| compound | symmetry | theory | result | experimental value |
|---|---|---|---|---|
| Hf2IrMn | Fm-3m | r2SCAN meta-GGA | theoretical density 15.22 g/cm3; energy of cohesion 6.38 eV atom⁻¹; total density of states (TDOS) at EF 0.14 per eV per atom | - |
| B20 rhodium germanide | P213 | r2SCAN meta-GGA | theoretical density 9.85 g/cm3; formation energy with respect to competing phases 67 meV atom⁻¹; energy of cohesion 5.14 eV atom⁻¹; total density of states (TDOS) at EF 0.15 per eV per atom | RhGe (orthorhombic, Pnma): density 9.7 g/cm³ |
| β-GaSe | P63/mmc | optB88-vdW | theoretical density 4.84 g/cm3; formation energy with respect to competing phases -68 meV atom⁻¹ | density 5.03 g/cm³ (hexagonal) |
| Al6CaFe6 | Immm | r2SCAN meta-GGA | theoretical density 4.83 g/cm3; formation energy with respect to competing phases 31 meV atom⁻¹; energy of cohesion 4.21 eV atom⁻¹; total density of states (TDOS) at EF 0.45 per eV per atom | - |
| LaPt2Zn9 | I41/amd | r2SCAN meta-GGA | theoretical density 9.62 g/cm3; formation energy with respect to competing phases -8 meV atom⁻¹; energy of cohesion 2.86 eV atom⁻¹; total density of states (TDOS) at EF 0.46 per eV per atom | - |
| CdDy | Pm-3m | r2SCAN meta-GGA | theoretical density 8.87 g/cm3; formation energy with respect to competing phases -55 meV atom⁻¹; total density of states (TDOS) at EF 0.93 per eV per atom | - |
| Nb3Ni | Fm-3m | r²SCAN+rVV10 | theoretical density 8.73 g/cm3; formation energy with respect to competing phases 170 meV atom⁻¹; energy of cohesion 6.26 eV atom⁻¹; total density of states (TDOS) at EF 0.61 per eV per atom | - |
| AgSb3Zr5 | P63/mcm | r2SCAN meta-GGA | theoretical density 7.99 g/cm3; formation energy with respect to competing phases -13 meV atom⁻¹; energy of cohesion 5.04 eV atom⁻¹; total density of states (TDOS) at EF 0.49 per eV per atom | - |
| PtIrO4 | Cmmm | r2SCAN meta-GGA | theoretical density 11.56 g/cm3; formation energy with respect to competing phases 29 meV atom⁻¹; energy of cohesion 4.79 eV atom⁻¹; total density of states (TDOS) at EF 0.32 per eV per atom | - |
| Mg16S15I | I-43m | r²SCANh | theoretical density 2.22 g/cm3; formation energy with respect to competing phases 94 meV atom⁻¹ | - |
| lanthanum stannate | Fd-3m | r2SCAN meta-GGA | theoretical density 6.75 g/cm3; formation energy with respect to competing phases -94 meV atom⁻¹; energy of cohesion 5.93 eV atom⁻¹ | - |
| Al2CuRh3 | P-3m1 | r2SCAN meta-GGA | theoretical density 9.07 g/cm3; formation energy with respect to competing phases 5 meV atom⁻¹; energy of cohesion 5.38 eV atom⁻¹; total density of states (TDOS) at EF 0.44 per eV per atom | - |
| kamiokite (Fe2Mo3O8) | - | r²SCAN+U | theoretical density 5.98 g/cm3; formation energy with respect to competing phases 94 meV atom⁻¹ | density 5.96 g/cm³ (kamiokite, measured specific gravity) |
| strontium metaniobate | Pbcn | r2SCAN meta-GGA | theoretical density 5.07 g/cm3; formation energy with respect to competing phases 13 meV atom⁻¹; energy of cohesion 6.64 eV atom⁻¹ | SrNb2O6 (monoclinic, P21/c): density 5.11 g/cm³ (298 K) |
| Ca6N3HCl2 | P-3m1 | r²SCAN+rVV10 | theoretical density 2.77 g/cm3; formation energy with respect to competing phases 2 meV atom⁻¹; energy of cohesion 4.31 eV atom⁻¹ | - |
| BPSi2 | Pca21 | r2SCAN meta-GGA | theoretical density 2.65 g/cm3; formation energy with respect to competing phases 190 meV atom⁻¹; energy of cohesion 4.78 eV atom⁻¹ | - |
| Sc17IrMo3O36 | P1 | r2SCAN meta-GGA | theoretical density 4.70 g/cm3; energy of cohesion 6.74 eV atom⁻¹ | - |
| GaTe2Tm | R-3m | r²SCAN+rVV10 | theoretical density 6.86 g/cm3; formation energy with respect to competing phases 95 meV atom⁻¹ | - |
| ordered Cu3Sn0.5Ge0.5 | Pmm2 | r2SCAN meta-GGA | theoretical density 8.99 g/cm3; formation energy with respect to competing phases 35 meV atom⁻¹; energy of cohesion 3.78 eV atom⁻¹; total density of states (TDOS) at EF 0.25 per eV per atom | - |
| MnGa7Rh8F48 | P-1 | r²SCAN0 | theoretical density 5.11 g/cm3; formation energy with respect to competing phases 15 meV atom⁻¹ | - |
| normal spinel magnesium orthotitanate | - | r2SCAN meta-GGA | theoretical density 3.62 g/cm3; formation energy with respect to competing phases 0 meV atom⁻¹; energy of cohesion 5.95 eV atom⁻¹ | density 3.52 g/cm³ (293 K) |
| CaLa4O13Si3 | P63 | r2SCAN meta-GGA | theoretical density 5.12 g/cm3; formation energy with respect to competing phases -41 meV atom⁻¹; energy of cohesion 6.84 eV atom⁻¹ | - |
| AgC2LaO6 | C2/c | r²SCAN+rVV10 | theoretical density 4.60 g/cm3; formation energy with respect to competing phases 31 meV atom⁻¹; energy of cohesion 5.95 eV atom⁻¹ | - |
| Cd3In2Te6 | C2 | r²SCAN+rVV10 | theoretical density 5.76 g/cm3; formation energy with respect to competing phases 8 meV atom⁻¹; energy of cohesion 2.69 eV atom⁻¹ | - |
| Y4SiC2 | Cmcm | r²SCAN+rVV10 | theoretical density 4.77 g/cm3; formation energy with respect to competing phases 32 meV atom⁻¹; energy of cohesion 5.94 eV atom⁻¹; total density of states (TDOS) at EF 0.29 per eV per atom | - |
| Cu16Ni47Sn | I4/mmm | r2SCAN meta-GGA | theoretical density 9.33 g/cm3; formation energy with respect to competing phases 63 meV atom⁻¹; energy of cohesion 4.39 eV atom⁻¹; total density of states (TDOS) at EF 0.77 per eV per atom | - |
| Al2MnSi | P42/mnm | r2SCAN meta-GGA | theoretical density 3.76 g/cm3; formation energy with respect to competing phases 88 meV atom⁻¹; energy of cohesion 3.93 eV atom⁻¹ | - |
| CuGeLa3S7 | P63 | r2SCAN meta-GGA | theoretical density 4.68 g/cm3; formation energy with respect to competing phases -56 meV atom⁻¹; energy of cohesion 5.15 eV atom⁻¹ | - |
| ordered SnSe0.25S0.75 | Pm | r²SCAN+rVV10 | theoretical density 5.34 g/cm3; formation energy with respect to competing phases 4 meV atom⁻¹; energy of cohesion 3.73 eV atom⁻¹ | - |
| CdGe2Y2 | P4/mbm | r2SCAN meta-GGA | theoretical density 6.47 g/cm3; formation energy with respect to competing phases -37 meV atom⁻¹; energy of cohesion 4.23 eV atom⁻¹; total density of states (TDOS) at EF 0.29 per eV per atom | - |
| Au2BiPd3 | P-3m1 | r2SCAN meta-GGA | theoretical density 14.56 g/cm3; formation energy with respect to competing phases 20 meV atom⁻¹; energy of cohesion 3.72 eV atom⁻¹; total density of states (TDOS) at EF 0.40 per eV per atom | - |
| InOSc3 | Pm-3m | r²SCAN+rVV10 | theoretical density 5.11 g/cm3; formation energy with respect to competing phases -34 meV atom⁻¹; energy of cohesion 5.28 eV atom⁻¹; total density of states (TDOS) at EF 0.64 per eV per atom | - |